Calculated properties

With HSE06+D3, we obtain for TiBr2Cl in Amm2 a density of 3.554 g/cm³, a mean distance to the nearest neighbour of 2.465 Å, a lattice constant a of 5.879 Å, a lattice constant b of 11.44 Å, a lattice constant c of 6.755 Å and a mean distance from the Ti site to its 8 nearest neighbours of 2.609 Å.